Calculated properties

We ran RPBE ΔSCF on r2SCAN+rVV10 geometries on a surface Cu atom (bonded to 9 Cu, and to Cl and Mo of the adsorbate; 0.2 Å above the adsorbate-free surface's top heavy atom; one of 2 alike) beside the adsorbed product of the step MoCl4* → MoCl3* + Cl* (earlier: MoCl5 dissociates at its bond to Cl) on bare Cu(111) (coverage 1.14 per nm²) (remark: its lab check passed, but had no case like this; the product may have lower forms) and found that its Cu 2p3/2 core-level binding energy relative to E_F (calibrated against one experimental peak) is 932.57 eV and its Cu 2p3/2 BE shift from the substrate signal is -0.24 eV.